Computed values

Crystal  Symmetry  Functional  Remark  Magnetic moment [μB/atom]
Ga$_2$SrN$_2$  P6$_3$/mmc, #194  r2SCAN  -  0.00
MgLa$_4$O$_4$Te$_3$  R$\bar{3}$m, #166  r2SCAN  -  0.00
Fe$_5$Ge$_3$O$_{12}$  P1, #1  r2SCAN+U  the magnetic order is undecided  0.00
Cs$_3$Sb$_7$  R3c, #161  r2SCAN+rVV10  -  0.00
Ni1 O4 P1  Cmcm, orthorhombic  r2SCAN+rVV10  -  0.17
tetragonal HfSrO$_3$  I4/mcm, #140  PBE  -  0.00
MoMn2B4  Immm  r2SCAN  -  0.61
InCuBr$_4$  I$\bar{4}$, #82  PBE  -  0.00
K$_2$Na$_4$O$_6$  P$\bar{6}$m2, #187  HSE06  -  0.00
PtNi$_3$O$_6$  R3, #146  r2SCAN  -  0.00
MgY$_2$S$_2$F$_4$  I4mm, #107  r2SCAN  -  0.00
FeLi$_4$SbO$_6$  C2, #5  r2SCAN  -  0.00
OsCrO$_4$  Pnc2, #30  r2SCAN  -  0.00
Pb$_2$Au  I4/mcm, #140  r2SCAN  -  0.00
PbRa$_4$Te$_5$  I4/mmm, #139  r2SCAN+rVV10  -  0.00
Ni$_2$ReTa$_2$  I4/mmm, #139  r2SCAN  -  0.00
KZn2InF6  P4/mmm  r2SCAN  -  0.00
SrLiF$_3$  R$\bar{3}$c, #167  HSE06  -  0.00
Rh  -  PBE  -  0.00
BeYC  P$\bar{6}$m2, #187  r2SCAN  -  0.00
HfK$_2$F$_6$  Cmcm, #63  r2SCAN  -  0.00
CsMgF3  Pm-3m  PBE0  -  0.00
Na$_2$GeB$_3$  R$\bar{3}$m, #166  r2SCAN  -  0.00
AlK$_3$F$_6$  I4/m, #87  r2SCAN0  -  0.00
Au$_3$Na$_4$  P6/mmm, #191  r2SCAN  -  0.00
Co$_3$F$_{10}$  P$\bar{1}$, #2  r2SCAN+U  -  0.23
Re$_2$Er$_3$Si$_3$  P6$_3$/mcm, #193  r2SCAN  4f moments left out  0.00
Mo$_2$YCsO$_8$  P$\bar{3}$m1, #164  HSE06  -  0.00
CaBe2Ge2  P4/nmm  r2SCAN  -  0.00
Sr3BiI3  Pm-3m  PBE  -  0.00
NSO$_3$F$_3$  R3, #146  r2SCAN+D4  -  0.00
Zr$_2$HfO$_6$  Immm, #71  r2SCANh  -  0.00